Calculated properties

harmonic transition-state theory on RPBE//rev-vdW-DF2 gives cleavage of NH₂* into NH* and H* on Ru(0001) with 9.8 NH per nm² preadsorbed (in-plane cell area 1.02 nm²) (remark: the barrier may be too high, as the path starts above the reactants' lowest state) a log10 of the backward rate constant in s⁻¹ (300 °C, per site at unit coverages) of 4.4.
harmonic transition-state theory on optB88-vdW//rev-vdW-DF2 gives *MoOBr₂ → *MoBr₂ + *O over Mo(321) (remark: the same calculation in rev-vdW-DF2 missed its lab check on barriers; further bonds break past the saddle) a log10 of the backward rate constant in s⁻¹ (300 °C, per site at unit coverages) of 5.6.
harmonic transition-state theory on r²SCAN+rVV10//rev-vdW-DF2 predicts that the cleavage of adsorbed SiF₃I into adsorbed SiF₂I and one F adatom on the Si-terminated (021) face of TiSi₂ in the C49 structure (lattice constants ordered a < c < b) (remark: the same calculation in rev-vdW-DF2 missed its lab check on barriers; a pose with a barely broken bond is lower; the path may rise further; only an estimate, as no saddle converged) has a log10 of the backward rate constant in s⁻¹ (300 °C, per site at unit coverages) of 4.0.
harmonic transition-state theory on rev-vdW-DF2 gives the reaction MoH2(Cp)* → MoH(Cp)* + H* on Si-terminated tetragonal MoSi2(112) (remark: this method missed its lab check on barriers) a log10 of the backward rate constant in s⁻¹ (300 °C, per site at unit coverages) of 4.4.
harmonic transition-state theory on RPBE//rev-vdW-DF2 gives the reaction CH3N(C)CH2CHNC* → CH3N(C)CH2CH* + CN* on Al/Co-terminated CoAl(110) (remark: the program warned about an electronic state) a log10 of the backward rate constant in s⁻¹ (300 °C, per site at unit coverages) of 1.5.
harmonic transition-state theory on RPBE//rev-vdW-DF2 predicts that the reaction SiI3* → SiI2* + I* on Si-terminated tetragonal WSi2(112) (remark: a pose with a barely broken bond is lower) has a log10 of the backward rate constant in s⁻¹ (300 °C, per site at unit coverages) of 5.2.
harmonic transition-state theory on r²SCAN+rVV10//rev-vdW-DF2 gives AlH₃F(ads) + TiF₃(ads) → TiHF₃(ads) + AlH₂F(ads) on Al-terminated γ-TiAl(110) (remark: the same calculation in rev-vdW-DF2 missed its lab check on barriers; a bond is so stretched that an adsorbate may be little more than its pieces; the barrier may be far too high, as the path may not begin at the reactant's lowest pose; the path may not begin at the reactant's pose; the slab's lower magnetic state isn't used) a log10 of the backward rate constant in s⁻¹ (300 °C, per site at unit coverages) of 4.9.
harmonic transition-state theory on rev-vdW-DF2 predicts that the W(CH₂)(CH₃)₅* fragmentation step giving W(CH₃)₅* + CH₂* on an W(110) slab (remark: this method missed its lab check on barriers; a lower path, on which other bonds change too, may exist; a reactant or product has no intact minimum) has a log10 of the backward rate constant in s⁻¹ (300 °C, per site at unit coverages) of -1.1.
harmonic transition-state theory on rev-vdW-DF2 predicts that the reaction cyclo[CCCHCHCH]* → CHCHCHCC* on Al-terminated RuAl(100) precovered with 5.6 Cl per nm² (in-plane cell area 1.07 nm²) (remark: this method missed its lab check on clean surfaces' barriers; the surface itself rearranges; the search may have missed a lower arrangement of the layer) has a log10 of the backward rate constant in s⁻¹ (300 °C) of 5.9.
harmonic transition-state theory on r²SCAN+rVV10//rev-vdW-DF2 predicts that the reaction Mo(NH)Cl3* → MoNCl3* + H* on Mo/N-terminated β-Mo2N(001) (remark: the same calculation in rev-vdW-DF2 missed its lab check on barriers) has a log10 of the backward rate constant in s⁻¹ (300 °C, per site at unit coverages) of 2.5.
harmonic transition-state theory on rev-vdW-DF2 predicts that the reaction AlCpI2* → AlCpI* + I* on Al-terminated θ-CuAl2(001) (remark: this method missed its lab check on barriers) has a log10 of the backward rate constant in s⁻¹ (300 °C, per site at unit coverages) of 11.8 and a log10 of the reaction probability per collision from the gas (300 °C) of 0.0.